When a Nb–vacancy defect pair (Nb_Hf–V_O) in monoclinic hafnia (charge -2, spin 1/2, on the O site with 4 Hf at a mean 2.20 Å, about C1 symmetry, nucleus: Hf with 6 O at 2.01 to 2.31 Å, 3.1 Å from the atom with the most spin) is calculated with hybrid DFT (HSE06) (remark: hardly checked against measurements for such a metal; the isotropic part lacks core polarization), the isotropic ¹⁷⁷Hf hyperfine coupling a is -18.9 MHz and the axial ¹⁷⁷Hf hyperfine coupling b (A∥ = a + 2b) is 0.68 MHz.